First-principles data

Within r2SCAN+rVV10 with HSE06 band edges, the tetragonal Ca4As2O (101)/rhombohedral Al2O3 (01-12) interface, coincidence cell 2 is found to have a valence band offset Ev(Ca4As2O) − Ev(Al2O3) of 4.44 eV and a conduction band offset Ec(Ca4As2O) − Ec(Al2O3) of -1.90 eV.
YMnSi in Pnma was studied in r²SCAN, where its shear modulus equals 58 GPa and its modulus of elasticity equals 142 GPa.
Within r2SCAN+rVV10 with HSE06 band edges, Pnma TlF3(010) on Pnma NdBO3(011) (remark: 4f levels left out) is found to have a valence band offset Ev(TlF3) − Ev(NdBO3) of -2.84 eV and a conduction band offset Ec(TlF3) − Ec(NdBO3) of -6.02 eV.
Within r2SCAN+rVV10, GeS/PtSSe bilayer is found to have an interlayer binding energy of 17.8 meV/Å², a vdW gap width of 3.27 Å and an interfacial dipole step ΔV of -0.0542 eV.
Within r²SCAN, the (100) surface of Er2MgGa2 in P4/mbm is found to have a γ_surf of 1.38 J m-2.
Within HSE06, Ga4SiO8 in C2/m is found to have a minimum direct CB1–CB2 splitting near the CBM (HSE06, up to 5 eV) of 2.46 eV.
hexagonal BaAg5 (0001) deposited on hexagonal CdS (11-20) was studied in r2SCAN+rVV10 with HSE06 band edges (remark: this method failed a lab check: a barrier's change between two metals on one substrate), where its Ec − EF at the interface equals 0.355 eV and its EF − Ev at the interface equals 1.84 eV.
cubic RuAl (110) deposited on cubic Rb2O (111) was studied in r2SCAN+rVV10 (remark: this method failed a lab check: work of separation), where its ideal work of separation equals 0.598 J m-2.